BiBa2K2Sb (space group P-4m2)
functional: r2SCAN+D3(BJ)-ATM
εs: 9.0

Be3ZnSe4 (space group P-43m)
functional: vdW-DF3-opt1
remark: without LO-TO splitting
ω_max(Γ): 550 cm-1

Ba2NaO3 (space group Immm)
functional: HSE06
mean atomic volume: 18.5 Å3/atom

Ga3AgP2Se2 (space group P-4m2)
functional: LDA
E_form: -0.38 eV/atom

InSrBa2 (space group P4mm)
functional: PBEsol
elastic stiffness constant C13: 10.75 GPa
elastic stiffness constant C33: 17.63 GPa
elastic stiffness constant C44: 11.14 GPa
isotropically averaged Drude plasma energy: 2.658 eV
ωp (basal plane): 3.017 eV
c-axis Drude plasma frequency: 1.730 eV

Rh2V (space group Cmcm)
functional: PBEsol
mean atomic volume: 13.3 Å3/atom

Nb2Ti (space group Fd-3m), constrained to the TiW2 lattice
functional: TPSS
average DOS within approximately ±0.2 eV of the Fermi level: 1.884 states/eV per atom

CaRuSn (space group P4/nmm)
functional: rev-vdW-DF2
mean atomic volume: 24.0 Å3/atom

ZnNbTa (space group P4/nmm)
functional: r2SCAN+SOC
average DOS within approximately ±0.2 eV of the Fermi level: 0.975 states/eV per atom

La6AsP3Se2 (space group C2)
functional: LDA
average DOS within approximately ±0.4 eV of the Fermi level: 0.298 states/eV per atom

K2LaYO4 (space group P2/m), +1.12% shear strain between [010] and [001]
functional: r2SCAN
⟨dNN⟩: 2.458 angstrom
minimum first-shell coordination distance d_min of La: 2.426 angstrom
distance from La to its farthest first-shell neighbor: 2.446 angstrom

AlPdCuZr (space group F-43m)
functional: PBEsol
elastic stiffness constant C44: 50.29 GPa
isotropically averaged Drude plasma energy: 3.727 eV
direction-averaged ρλ: 17.21 10⁻¹⁶ Ω m²
Poisson's ratio νH in the Hill approximation: 0.391
longitudinal sound speed in the polycrystalline material: 5.119 km/s
polycrystalline transverse sound velocity: 2.163 km/s

C40 VSi2 (space group P6422)
functional: PET-OMat-S (machine-learned potential)
minimum optical phonon frequency ω_min at the Γ point (imaginary modes negative): 162.5 cm-1

Rb2InBiI6 (space group R-3), -2.4% biaxial strain in the (11-20) plane
functional: HSE06
theoretical minimum direct energy gap: 1.031 eV

Ga2Ti3Zr3P (space group P-62m)
functional: r2SCAN+SOC
mean atomic volume: 17.8 Å3/atom

Be4SeO3 (space group P-43m)
functional: PET-OMat-S (machine-learned potential)
bulk modulus B0: 140 GPa

ZnBeTe2 (space group Pmn21)
functional: MS0
hole effective mass (harmonic mean over directions): 0.305 m0
energy difference ΔE with respect to the P-4m2 phase: -4.64 meV per atom

Cs3Rb5Se4 (space group Pm)
functional: PET-OMAD-S (machine-learned potential)
isotropic shear modulus μ (Hill approximation): 3.77 GPa
polycrystalline Young's modulus (Hill): 10.32 GPa
Poisson's ratio νH in the Hill approximation: 0.367
longitudinal sound speed in the polycrystalline material: 2.129 km/s
polycrystalline transverse sound velocity: 0.975 km/s
Debye temperature from elastic constants: 95.81 K

ZnHg3S3Te (space group Pm), constrained to the Cd3ZnS3Te lattice
functional: HISS
theoretical minimum direct energy gap: 0.975 eV

W2MoRu (space group Fm-3m)
functional: RPA@r2SCAN
E_form: 0.18 eV/atom

Sc2Ni3Pt (space group R-3m)
functional: HSE06
E_form: -0.68 eV/atom

Pt4Ti3 (space group I4/mmm)
functional: BEEF-vdW
mean atomic volume: 16.3 Å3/atom

SnGe (space group Imm2), sheared by +2.25% between the [010] and [100] axes
functional: GFN1-xTB (tight binding)
minimum optical phonon frequency ω_min at the Γ point (imaginary modes negative): 25.61 cm-1

Ge5SSe3Te (space group R3m), -1% biaxial strain in the (0001) plane
functional: LDA
remark: doubtful: it relaxed to a cell whose proportions differ from the given one's by over 8%
theoretical E_gap: 0.29 eV

ZnCoHf (space group Cmcm), +0.75% uniaxial deformation along [100]
functional: PBEsol
mean atomic volume: 14.6 Å3/atom

Zn2PtHf (space group F-43m)
functional: HSE06
average DOS within approximately ±0.2 eV of the Fermi level: 0.317 states/eV per atom
average Fermi velocity: 5.052 10⁵ m/s
isotropic shear modulus μ (Hill approximation): 31.02 GPa
polycrystalline Young's modulus (Hill): 87.00 GPa
elastic stiffness constant C11: 159.7 GPa
elastic stiffness constant C12: 142.6 GPa

Na2K2SeTe (space group P4mm)
functional: r2SCAN
theoretical E_gap: 2.51 eV

Al2ScYGe2 (space group Pm)
functional: PET-MAD-S 1.6 (machine-learned potential)
mean atomic volume: 19.1 Å3/atom

NbCaBa2S6 (space group C2/m)
functional: HSE12s
theoretical E_gap: 0.00 eV

ZrIr7 (space group Fm-3m)
functional: MACE-MPA-0 (machine-learned potential)
E_form: -0.33 eV/atom

NbTi2C2N (space group Amm2)
functional: r2SCAN
mean atomic volume: 10.7 Å3/atom

CrTe2 (space group Pa-3)
functional: LDA
average DOS within approximately ±0.4 eV of the Fermi level: 0.707 states/eV per atom
DOS spin polarization near EF: 1.96 %
largest on-site spin moment: 2.720 Bohr magnetons